Calculated properties

When p-type transport in rhombohedral ordered CdTe₀.₇₅Se₀.₂₅ in R3m, no. 160 is calculated with r²SCAN + spin-orbit coupling (remark: The undoped crystal's own electrons and holes change the coefficient by 10 μV/K or more up to 10¹⁹ per cm³ at 900 K, and the second set's often at heavier doping and lower temperature too. Those values hang on the gap, and on giving electrons and holes the same relaxation time. r2SCAN usually makes a gap too narrow. HSE06 gives these bands a gap of 0.91 eV), the thermopower at 600 K for a doping level of 1e+18 cm⁻³ is 484 μV/K, the thermopower at 600 K for a doping level of 1e+19 cm⁻³ is 299 μV/K, the thermopower at 600 K for a doping level of 1e+20 cm⁻³ is 140 μV/K and the thermopower at 600 K for a doping level of 1e+21 cm⁻³ is 65 μV/K.
We ran HSE06 + spin-orbit coupling on p-type transport in tetragonal Cu₂MgSe₄Ti in I4̄2m, no. 121 and found that its thermopower at 600 K for a doping level of 1e+18 cm⁻³ is 767 μV/K, its thermopower at 600 K for a doping level of 1e+19 cm⁻³ is 569 μV/K, its thermopower at 600 K for a doping level of 1e+20 cm⁻³ is 372 μV/K and its thermopower at 600 K for a doping level of 1e+21 cm⁻³ is 184 μV/K.
We ran HSE06 + spin-orbit coupling on p-type transport in monoclinic F₂OTe in P2₁, no. 4 and found that its thermopower at 600 K for a doping level of 1e+18 cm⁻³ is 715 μV/K, its thermopower at 600 K for a doping level of 1e+19 cm⁻³ is 517 μV/K, its thermopower at 600 K for a doping level of 1e+20 cm⁻³ is 320 μV/K and its thermopower at 600 K for a doping level of 1e+21 cm⁻³ is 135 μV/K.
We ran r²SCAN + spin-orbit coupling on p-type transport in monoclinic PS₂SeZn in C2/m, no. 12 and found that its thermopower at 600 K for a doping level of 1e+18 cm⁻³ is 659 μV/K, its thermopower at 600 K for a doping level of 1e+19 cm⁻³ is 460 μV/K, its thermopower at 600 K for a doping level of 1e+20 cm⁻³ is 265 μV/K and its thermopower at 600 K for a doping level of 1e+21 cm⁻³ is 91 μV/K.
We ran r²SCAN + spin-orbit coupling on electron carriers in rhombohedral AlAsSeZn in R3m, no. 160 and found that its thermopower at 600 K for a doping level of 1e+18 cm⁻³ is -342 μV/K, its thermopower at 600 K for a doping level of 1e+19 cm⁻³ is -162 μV/K and its thermopower at 600 K for a doping level of 1e+20 cm⁻³ is -88 μV/K.
When p-type transport in orthorhombic Cd₂OS in Cmc2₁, no. 36 is calculated with HSE06 + spin-orbit coupling, the thermopower at 600 K for a doping level of 1e+18 cm⁻³ is 702 μV/K, the thermopower at 600 K for a doping level of 1e+19 cm⁻³ is 504 μV/K, the thermopower at 600 K for a doping level of 1e+20 cm⁻³ is 307 μV/K and the thermopower at 600 K for a doping level of 1e+21 cm⁻³ is 117 μV/K.
When p-type transport in rhombohedral O₈Rb₂Se₂Sr in R3̄m, no. 166 is calculated with HSE06 + spin-orbit coupling (remark: The holes are so heavy that they may hop rather than move in bands, which the calculation assumes), the thermopower at 600 K for a doping level of 1e+18 cm⁻³ is 878 μV/K, the thermopower at 600 K for a doping level of 1e+19 cm⁻³ is 679 μV/K, the thermopower at 600 K for a doping level of 1e+20 cm⁻³ is 481 μV/K and the thermopower at 600 K for a doping level of 1e+21 cm⁻³ is 283 μV/K.
We ran r²SCAN + spin-orbit coupling on p-type transport in cotunnite-type calcium fluoride (remark: The holes are so heavy that they may hop rather than move in bands, which the calculation assumes) and found that its thermopower at 600 K for a doping level of 1e+18 cm⁻³ is 874 μV/K, its thermopower at 600 K for a doping level of 1e+19 cm⁻³ is 675 μV/K, its thermopower at 600 K for a doping level of 1e+20 cm⁻³ is 477 μV/K and its thermopower at 600 K for a doping level of 1e+21 cm⁻³ is 283 μV/K.
When p-type transport in trigonal zinc sulfide (ZnS) in P3m1, no. 156 is calculated with HSE06 + spin-orbit coupling, the thermopower at 600 K for a doping level of 1e+21 cm⁻³ is 109 μV/K.
We ran r²SCAN + spin-orbit coupling on electron carriers in rhombohedral potassium tetraselenoantimonate (K₃SbSe₄) in R3c, no. 161 and found that its thermopower at 600 K for a doping level of 1e+18 cm⁻³ is -554 μV/K, its thermopower at 600 K for a doping level of 1e+19 cm⁻³ is -357 μV/K, its thermopower at 600 K for a doping level of 1e+20 cm⁻³ is -177 μV/K and its thermopower at 600 K for a doping level of 1e+21 cm⁻³ is -66 μV/K.
When electrons in SrB4O7 in Pmn21 is calculated with HSE06 + spin-orbit coupling, the thermopower at 600 K for a doping level of 1e+18 cm⁻³ is -620 μV/K, the thermopower at 600 K for a doping level of 1e+19 cm⁻³ is -423 μV/K, the thermopower at 600 K for a doping level of 1e+20 cm⁻³ is -235 μV/K and the thermopower at 600 K for a doping level of 1e+21 cm⁻³ is -98 μV/K.
When p-type transport in orthorhombic ordered AgGe₀.₅Si₀.₅Te₂ in Fmm2, no. 42 is calculated with HSE06 + spin-orbit coupling, the thermopower at 600 K for a doping level of 1e+18 cm⁻³ is 383 μV/K, the thermopower at 600 K for a doping level of 1e+19 cm⁻³ is 333 μV/K, the thermopower at 600 K for a doping level of 1e+20 cm⁻³ is 177 μV/K and the thermopower at 600 K for a doping level of 1e+21 cm⁻³ is 86 μV/K.
We ran r²SCAN + spin-orbit coupling on p-type transport in tetragonal ordered Mg₀.₅Cd₀.₂₅Zn₀.₂₅O in I4̄2m, no. 121 and found that its thermopower at 600 K for a doping level of 1e+18 cm⁻³ is 789 μV/K, its thermopower at 600 K for a doping level of 1e+19 cm⁻³ is 591 μV/K, its thermopower at 600 K for a doping level of 1e+20 cm⁻³ is 394 μV/K and its thermopower at 600 K for a doping level of 1e+21 cm⁻³ is 209 μV/K.
We ran r²SCAN + spin-orbit coupling on electron carriers in orthorhombic potassium cyanide in Pmmn, no. 59 and found that its thermopower at 600 K for a doping level of 1e+18 cm⁻³ is -661 μV/K, its thermopower at 600 K for a doping level of 1e+19 cm⁻³ is -463 μV/K, its thermopower at 600 K for a doping level of 1e+20 cm⁻³ is -272 μV/K and its thermopower at 600 K for a doping level of 1e+21 cm⁻³ is -127 μV/K.
We ran r²SCAN + spin-orbit coupling on electron carriers in ferroelectric lithium niobate and found that its thermopower at 600 K for a doping level of 1e+18 cm⁻³ is -820 μV/K, its thermopower at 600 K for a doping level of 1e+19 cm⁻³ is -622 μV/K, its thermopower at 600 K for a doping level of 1e+20 cm⁻³ is -424 μV/K and its thermopower at 600 K for a doping level of 1e+21 cm⁻³ is -229 μV/K.
When electrons in Ba2CaC6O6N6 in R-3 is calculated with r²SCAN + spin-orbit coupling, the thermopower at 600 K for a doping level of 1e+18 cm⁻³ is -802 μV/K, the thermopower at 600 K for a doping level of 1e+19 cm⁻³ is -604 μV/K, the thermopower at 600 K for a doping level of 1e+20 cm⁻³ is -405 μV/K and the thermopower at 600 K for a doping level of 1e+21 cm⁻³ is -208 μV/K.
When electrons in Ba2Zr7O16 in R-3 is calculated with r²SCAN + spin-orbit coupling, the thermopower at 600 K for a doping level of 1e+18 cm⁻³ is -720 μV/K, the thermopower at 600 K for a doping level of 1e+19 cm⁻³ is -522 μV/K, the thermopower at 600 K for a doping level of 1e+20 cm⁻³ is -323 μV/K and the thermopower at 600 K for a doping level of 1e+21 cm⁻³ is -123 μV/K.
We ran HSE06 + spin-orbit coupling on holes in stannite CuZn2InS4 in I-42m and found that its thermopower at 600 K for a doping level of 1e+18 cm⁻³ is 692 μV/K, its thermopower at 600 K for a doping level of 1e+19 cm⁻³ is 494 μV/K, its thermopower at 600 K for a doping level of 1e+20 cm⁻³ is 301 μV/K and its thermopower at 600 K for a doping level of 1e+21 cm⁻³ is 136 μV/K.
When holes in PtSi3P2 in P1 is calculated with r²SCAN + spin-orbit coupling (remark: The undoped crystal's own electrons and holes change the coefficient by 10 μV/K or more up to 10¹⁹ per cm³ at 900 K, and the second set's often at heavier doping and lower temperature too. Those values hang on the gap, and on giving electrons and holes the same relaxation time. r2SCAN usually makes a gap too narrow. HSE06 gives these bands a gap of 1.00 eV), the thermopower at 600 K for a doping level of 1e+18 cm⁻³ is 579 μV/K, the thermopower at 600 K for a doping level of 1e+19 cm⁻³ is 388 μV/K, the thermopower at 600 K for a doping level of 1e+20 cm⁻³ is 212 μV/K and the thermopower at 600 K for a doping level of 1e+21 cm⁻³ is 85 μV/K.
We ran HSE06 + spin-orbit coupling on holes in SrPdPt2O6 in Cmmm and found that its thermopower at 600 K for a doping level of 1e+18 cm⁻³ is 762 μV/K, its thermopower at 600 K for a doping level of 1e+19 cm⁻³ is 563 μV/K, its thermopower at 600 K for a doping level of 1e+20 cm⁻³ is 365 μV/K and its thermopower at 600 K for a doping level of 1e+21 cm⁻³ is 169 μV/K.
When electron carriers in monoclinic CuHgInTe₃ in Cm, no. 8 is calculated with HSE06 + spin-orbit coupling, the thermopower at 600 K for a doping level of 1e+18 cm⁻³ is -209 μV/K and the thermopower at 600 K for a doping level of 1e+19 cm⁻³ is -89 μV/K.
We ran r²SCAN + spin-orbit coupling on electrons in Na2Sn(C2O4)2 in C2/c and found that its thermopower at 600 K for a doping level of 1e+18 cm⁻³ is -764 μV/K, its thermopower at 600 K for a doping level of 1e+19 cm⁻³ is -565 μV/K, its thermopower at 600 K for a doping level of 1e+20 cm⁻³ is -367 μV/K and its thermopower at 600 K for a doping level of 1e+21 cm⁻³ is -172 μV/K.
We ran r²SCAN + spin-orbit coupling on p-type transport in monoclinic P₃RhSi₃ in P2₁, no. 4 and found that its thermopower at 600 K for a doping level of 1e+18 cm⁻³ is 663 μV/K, its thermopower at 600 K for a doping level of 1e+19 cm⁻³ is 465 μV/K, its thermopower at 600 K for a doping level of 1e+20 cm⁻³ is 270 μV/K and its thermopower at 600 K for a doping level of 1e+21 cm⁻³ is 95 μV/K.
We ran r²SCAN + spin-orbit coupling on electron carriers in trigonal ordered Ba₀.₅Ca₀.₅CrO₄ in P3̄m1, no. 164 and found that its thermopower at 600 K for a doping level of 1e+18 cm⁻³ is -831 μV/K, its thermopower at 600 K for a doping level of 1e+19 cm⁻³ is -633 μV/K, its thermopower at 600 K for a doping level of 1e+20 cm⁻³ is -434 μV/K and its thermopower at 600 K for a doping level of 1e+21 cm⁻³ is -237 μV/K.
When electrons in BaGa2As2O7 in R32 is calculated with HSE06 + spin-orbit coupling, the thermopower at 600 K for a doping level of 1e+18 cm⁻³ is -726 μV/K, the thermopower at 600 K for a doping level of 1e+19 cm⁻³ is -528 μV/K, the thermopower at 600 K for a doping level of 1e+20 cm⁻³ is -330 μV/K and the thermopower at 600 K for a doping level of 1e+21 cm⁻³ is -132 μV/K.
We ran HSE06 + spin-orbit coupling on holes in Ca3N2 in C2/m and found that its thermopower at 600 K for a doping level of 1e+18 cm⁻³ is 685 μV/K, its thermopower at 600 K for a doping level of 1e+19 cm⁻³ is 487 μV/K, its thermopower at 600 K for a doping level of 1e+20 cm⁻³ is 291 μV/K and its thermopower at 600 K for a doping level of 1e+21 cm⁻³ is 115 μV/K.
When holes in MgCdSeS in R3m is calculated with HSE06 + spin-orbit coupling, the thermopower at 600 K for a doping level of 1e+18 cm⁻³ is 578 μV/K, the thermopower at 600 K for a doping level of 1e+19 cm⁻³ is 381 μV/K, the thermopower at 600 K for a doping level of 1e+20 cm⁻³ is 196 μV/K and the thermopower at 600 K for a doping level of 1e+21 cm⁻³ is 82 μV/K.
We ran r²SCAN + spin-orbit coupling on electron carriers in orthorhombic AlCuLa₂S₅ in Cmc2₁, no. 36 and found that its thermopower at 600 K for a doping level of 1e+18 cm⁻³ is -572 μV/K, its thermopower at 600 K for a doping level of 1e+19 cm⁻³ is -375 μV/K, its thermopower at 600 K for a doping level of 1e+20 cm⁻³ is -186 μV/K and its thermopower at 600 K for a doping level of 1e+21 cm⁻³ is -47 μV/K.
We ran HSE06 + spin-orbit coupling on electrons in CaMg2Sb2 in P-3m1 and found that its thermopower at 600 K for a doping level of 1e+18 cm⁻³ is -587 μV/K, its thermopower at 600 K for a doping level of 1e+19 cm⁻³ is -390 μV/K, its thermopower at 600 K for a doping level of 1e+20 cm⁻³ is -202 μV/K and its thermopower at 600 K for a doping level of 1e+21 cm⁻³ is -63 μV/K.
When electron carriers in maleevite (B₂BaO₈Si₂) is calculated with HSE06 + spin-orbit coupling, the thermopower at 600 K for a doping level of 1e+18 cm⁻³ is -499 μV/K, the thermopower at 600 K for a doping level of 1e+19 cm⁻³ is -303 μV/K and the thermopower at 600 K for a doping level of 1e+20 cm⁻³ is -128 μV/K.
We ran r²SCAN + spin-orbit coupling on electron carriers in monoclinic La₂O₁₁Te₄ in C2/c, no. 15 and found that its thermopower at 600 K for a doping level of 1e+18 cm⁻³ is -715 μV/K, its thermopower at 600 K for a doping level of 1e+19 cm⁻³ is -517 μV/K, its thermopower at 600 K for a doping level of 1e+20 cm⁻³ is -319 μV/K and its thermopower at 600 K for a doping level of 1e+21 cm⁻³ is -132 μV/K.
We ran r²SCAN + spin-orbit coupling on p-type transport in monoclinic BF₃S₂ in C2/c, no. 15 and found that its thermopower at 600 K for a doping level of 1e+18 cm⁻³ is 756 μV/K, its thermopower at 600 K for a doping level of 1e+19 cm⁻³ is 558 μV/K, its thermopower at 600 K for a doping level of 1e+20 cm⁻³ is 360 μV/K and its thermopower at 600 K for a doping level of 1e+21 cm⁻³ is 167 μV/K.